DFT results

crystal & space group & system & functional & remark & result \\
\hline
alpha-quartz SiO2 & P3221, No. 154 & point defect Pt_i, lowest-energy configuration for each charge state & DFT-HSE06 & not checked against measurements & defect relaxation volume for q = 0 24.2 Å3; dE_f/dε for biaxial strain in the (001) plane, tension positive, q = 0 -84 meV/%; strain sensitivity of the defect formation energy under [100] uniaxial tensile stress, signed minimum over orientations (q = 0) -72 meV/%; rate of change of the formation energy with uniaxial-stress tensile strain along [100], q = 0, highest value over orientations -19 meV/% \\
amorphous InGaZnO4 (cooled at 270 K/ps) & - & O atom (bonded to 1 In, 1 Ga and 1 Zn; 2.64 Å from the defect) at an O vacancy holding one H (charge +1; as H on metal; the missing O was bonded to 2 In, 1 Ga and 1 Zn; nearest metals Ga at 1.8 Å, In at 2.2 Å, In at 2.3 Å, Zn at 2.4 Å and In at 3.6 Å) & HSE06 on r2SCAN geometries & such values missed their lab check; a learned potential made the glass & ¹⁷O C_Q 5.08 MHz \\